Task: estimate the r2SCAN meta-GGA result for interstitial P in IrSi (Pnma) (most stable site, P takes a site of Si and pushes that atom out, P next to 6 Ir and 2 Si, host Si displaced off the lattice sites).
Answer: closest P-Ir contact 2.31 Å, closest P-Si contact 2.68 Å and P offset from the closest perfect-lattice Si position (a vacancy) 0.09 Å